First-principles data

1. tetragonal Rb₂HgSnTe₄ (I4̄2m, No. 121): r2SCAN+rVV10 wavenumber shift per unit pressure of the highest-lying mode 2.9 cm-1/GPa, Gruneisen parameter of the highest phonon mode 0.31, minimum phonon Gruneisen parameter with a low-frequency cutoff of 50 cm-1 0.1, modulus of volume elasticity 20 GPa
2. orthorhombic perovskite strontium hafnate (Pnma, No. 62): DFT (r2SCAN) wavenumber shift per unit pressure of the highest-lying mode 5.5 cm-1/GPa, Gruneisen parameter of the highest phonon mode 1.12, minimum phonon Gruneisen parameter with a low-frequency cutoff of 50 cm-1 0.33, modulus of volume elasticity 167 GPa
3. orthorhombic BeSnN₂ (Pna2₁, No. 33): DFT (r2SCAN) wavenumber shift per unit pressure of the highest-lying mode 5.4 cm-1/GPa, Gruneisen parameter of the highest phonon mode 1.22, minimum phonon Gruneisen parameter with a low-frequency cutoff of 50 cm-1 -0.2, modulus of volume elasticity 169 GPa
4. SrZn2Sb2 (P-3m1): r2SCAN+rVV10 wavenumber shift per unit pressure of the highest-lying mode 5.7 cm-1/GPa, Gruneisen parameter of the highest phonon mode 1.64, minimum phonon Gruneisen parameter with a low-frequency cutoff of 50 cm-1 1.2, modulus of volume elasticity 50 GPa
5. hexagonal Nb₃VS₆ (P6₃22, No. 182): DFT (r2SCAN) wavenumber shift per unit pressure of the highest-lying mode 4.2 cm-1/GPa, Gruneisen parameter of the highest phonon mode 0.98, minimum phonon Gruneisen parameter with a low-frequency cutoff of 50 cm-1 0.43, modulus of volume elasticity 97 GPa
6. tetragonal YPd₂Ge₂ (I4/mmm, No. 139): DFT (r2SCAN) wavenumber shift per unit pressure of the highest-lying mode 4.7 cm-1/GPa, Gruneisen parameter of the highest phonon mode 2.18, minimum phonon Gruneisen parameter with a low-frequency cutoff of 50 cm-1 1.83, modulus of volume elasticity 122 GPa
7. orthorhombic BaPtAs₂ (Cmcm, No. 63): DFT (r2SCAN) wavenumber shift per unit pressure of the highest-lying mode 4.3 cm-1/GPa, Gruneisen parameter of the highest phonon mode 1.73, minimum phonon Gruneisen parameter with a low-frequency cutoff of 50 cm-1 0.8, modulus of volume elasticity 79 GPa
8. orthorhombic BaY₂ZnO₅ (Pnma, No. 62): DFT (r2SCAN) wavenumber shift per unit pressure of the highest-lying mode 5.8 cm-1/GPa, Gruneisen parameter of the highest phonon mode 1.33, minimum phonon Gruneisen parameter with a low-frequency cutoff of 50 cm-1 0.84, modulus of volume elasticity 137 GPa
9. monoclinic ZnAu₂F₈ (P2₁/c, No. 14): DFT (r2SCAN) wavenumber shift per unit pressure of the highest-lying mode 3.5 cm-1/GPa, Gruneisen parameter of the highest phonon mode 0.13, minimum phonon Gruneisen parameter with a low-frequency cutoff of 50 cm-1 -0.2, modulus of volume elasticity 24 GPa
10. monoclinic aluminum vanadate (C2/m, No. 12): DFT (r2SCAN) wavenumber shift per unit pressure of the highest-lying mode 3.8 cm-1/GPa, Gruneisen parameter of the highest phonon mode 0.66, minimum phonon Gruneisen parameter with a low-frequency cutoff of 50 cm-1 -0.38, modulus of volume elasticity 169 GPa
11. orthorhombic CaCd₂ (Imma, No. 74): DFT (r2SCAN) wavenumber shift per unit pressure of the highest-lying mode 9.4 cm-1/GPa, Gruneisen parameter of the highest phonon mode 2.20, minimum phonon Gruneisen parameter with a low-frequency cutoff of 50 cm-1 0.8, modulus of volume elasticity 41 GPa
12. CoNb4S8 (P63/mmc): DFT (r2SCAN) wavenumber shift per unit pressure of the highest-lying mode 4.0 cm-1/GPa, Gruneisen parameter of the highest phonon mode 0.68, minimum phonon Gruneisen parameter with a low-frequency cutoff of 50 cm-1 0.33, modulus of volume elasticity 72 GPa
13. orthorhombic InAsS₃ (Pnma, No. 62): r2SCAN+rVV10 wavenumber shift per unit pressure of the highest-lying mode -11.2 cm-1/GPa, Gruneisen parameter of the highest phonon mode -0.67, minimum phonon Gruneisen parameter with a low-frequency cutoff of 50 cm-1 -0.85, modulus of volume elasticity 22 GPa
14. tetragonal Ba₂S₃ (I4₁md, No. 109): r2SCAN+rVV10 wavenumber shift per unit pressure of the highest-lying mode -0.6 cm-1/GPa, Gruneisen parameter of the highest phonon mode -0.05, minimum phonon Gruneisen parameter with a low-frequency cutoff of 50 cm-1 -0.05, modulus of volume elasticity 38 GPa
15. CoNi2 (Immm): DFT (r2SCAN) wavenumber shift per unit pressure of the highest-lying mode 2.5 cm-1/GPa, Gruneisen parameter of the highest phonon mode 2.09, minimum phonon Gruneisen parameter with a low-frequency cutoff of 50 cm-1 1.76, modulus of volume elasticity 223 GPa
16. Ta2C (Pbcn): DFT (r2SCAN) wavenumber shift per unit pressure of the highest-lying mode 3.6 cm-1/GPa, Gruneisen parameter of the highest phonon mode 1.40, minimum phonon Gruneisen parameter with a low-frequency cutoff of 50 cm-1 0.6, modulus of volume elasticity 281 GPa